Computed values

r2SCAN gives GaAgPtPd in I4/mmm (-2% biaxial strain in the (001) plane) a V/N of 15.1 A^3/atom.